DFT results

At the LDA level, Al₂NiCo in I4/mmm (remark: doubtful: it includes the strain energy of another functional's geometry) shows an energy of formation of -0.67 eV per atom.
According to r²SCAN, Ru₄Hf₃N₇ in C2/m (remark: doubtful: two programs disagree under PBEsol) has an energy of formation of -0.62 eV per atom.